First-principles data

We ran DFT-r2SCAN on CrCo4GeB2 in I4/mcm, tetragonal and found that its volume is 10.0 Å³ per atom. When Gd17BiO27 in P3, trigonal is calculated with DFT-r2SCAN, the elongation of the equilibrium shape is 1. When Hg7SnP4Br6 in P2_13, cubic is calculated with DFT-HSE06, the calculated least direct gap is 2.75 eV and the calculated band gap with spin-orbit coupling is 2.69 eV. When Sr6Ca3Sn7Se16 in Pm-3n, cubic is calculated with r²SCAN+rVV10, the energy of formation is -1.50 eV per atom. We ran r²SCAN+rVV10 on the (010) surface of Al7As3P2S3 in Pmc21 and found that its ionization potential is 6.10 eV. We ran DFT-HSE06 on Ga4Ge3O12 in C2/m, monoclinic and found that its calculated band gap is 3.96 eV. When K4Ag(CN2)2Br in Immm, orthorhombic is calculated with r²SCAN+rVV10, the density is 3.19 g/cm³ and the cohesive energy is 4.16 eV/atom. We ran rVV10 on TaWSe4 in P-3m1, trigonal and found that its energy of formation is -0.56 eV per atom.